{"formula": "KVTeO6", "sg": "Ima2, #46", "case": "neutral Vac_O, oxygen chemical potential at its upper limit", "xc": "r2SCAN+U", "energy of formation [eV]": 2.29}
{"formula": "Al4GeO2(AsO4)4", "sg": "P1", "case": "neutral O vacancy, O-rich", "xc": "r2SCAN meta-GGA", "energy of formation [eV]": 2.29}
{"formula": "quartz-type AlAsO4", "case": "neutral V_O, oxygen chemical potential at its upper limit", "xc": "r2SCAN meta-GGA", "energy of formation [eV]": 3.45}
{"formula": "Mg2SiO4", "sg": "Fd-3m", "case": "neutral Mg vacancy, Mg-rich", "xc": "r2SCAN meta-GGA", "energy of formation [eV]": 8.99}
{"formula": "NiThN2", "sg": "P4/mmm, #123", "case": "neutral V_N, nitrogen chemical potential at its upper limit", "xc": "r2SCAN meta-GGA", "energy of formation [eV]": 0.73}
{"formula": "2H-BaNiO3", "case": "neutral V_O, oxygen chemical potential at its upper limit", "xc": "r2SCAN+U", "energy of formation [eV]": 1.64}
{"formula": "SrBe2N2", "sg": "I4/mcm, #140", "case": "neutral V_N, nitrogen chemical potential at its upper limit", "xc": "r2SCAN meta-GGA", "energy of formation [eV]": 4.95}
{"formula": "CdAlBSe4", "sg": "I-4, #82", "case": "neutral V_Cd, cadmium chemical potential at its upper limit", "xc": "r2SCAN+rVV10", "energy of formation [eV]": 3.48}
{"formula": "BaGa2GeSe6", "sg": "P1, #1", "case": "neutral V_Se, selenium chemical potential at its upper limit", "xc": "r2SCAN+rVV10", "energy of formation [eV]": 1.59}
{"formula": "KCoO2", "sg": "P4/nmm, #129", "case": "neutral V_O, oxygen chemical potential at its upper limit", "xc": "r2SCAN+U", "energy of formation [eV]": 3.31}
{"formula": "AcNi2Th2N5", "sg": "Immm, #71", "case": "neutral V_N, nitrogen chemical potential at its upper limit", "xc": "DFT (PBEsol)", "energy of formation [eV]": 0.49}
{"formula": "LiAl3B2O8", "sg": "P2_1/c, #14", "case": "neutral V_B, boron chemical potential at its upper limit", "xc": "r2SCAN meta-GGA", "energy of formation [eV]": 10.43}
{"formula": "SrB4O7", "sg": "Pmn2_1, #31", "case": "neutral V_B, boron chemical potential at its upper limit", "xc": "r2SCAN meta-GGA", "energy of formation [eV]": 9.70}
{"formula": "Heusler ScNi2Sn", "case": "neutral V_Ni, nickel chemical potential at its upper limit", "xc": "r2SCAN meta-GGA", "energy of formation [eV]": 0.10}
{"formula": "ScNiRu", "sg": "Imma", "case": "neutral Ni vacancy, Ni-rich", "xc": "r2SCAN meta-GGA", "energy of formation [eV]": 2.03}
{"formula": "rhombohedral LaCuO3", "case": "neutral V_O, oxygen chemical potential at its upper limit", "xc": "r2SCAN meta-GGA", "energy of formation [eV]": 1.49}
{"formula": "TaO(AsO4)", "sg": "P2_12_12_1, #19", "case": "neutral V_O, oxygen chemical potential at its upper limit", "xc": "r2SCAN meta-GGA", "energy of formation [eV]": 2.29}
{"formula": "YCuSe2", "sg": "P2/m, #10", "case": "neutral V_Se, selenium chemical potential at its upper limit", "xc": "r2SCAN meta-GGA", "energy of formation [eV]": 3.68}
{"formula": "LiSi2N3", "sg": "Cmc2_1, #36", "case": "neutral V_Si, silicon chemical potential at its upper limit", "xc": "r2SCAN meta-GGA", "energy of formation [eV]": 11.47}
{"formula": "cubic BaSnO3", "sg": "Pm-3m, #221", "case": "neutral V_O, oxygen chemical potential at its upper limit", "xc": "r2SCAN meta-GGA", "energy of formation [eV]": 4.41}
{"formula": "BaTa2O6", "sg": "P-31m, #162", "case": "neutral V_O, oxygen chemical potential at its upper limit", "xc": "r2SCAN meta-GGA", "energy of formation [eV]": 6.20}
{"formula": "sulvanite-type Cu3TaSe4", "sg": "P-43m, #215", "case": "neutral V_Se, selenium chemical potential at its upper limit", "xc": "r2SCAN meta-GGA", "energy of formation [eV]": 4.03}
{"formula": "CrVO5", "sg": "Cm, #8", "case": "neutral Vac_O, oxygen chemical potential at its upper limit", "xc": "r2SCAN+U", "energy of formation [eV]": 1.22}
{"formula": "SrSiN2", "sg": "P2_1/c, #14", "case": "neutral V_N, nitrogen chemical potential at its upper limit", "xc": "r2SCAN meta-GGA", "energy of formation [eV]": 4.69}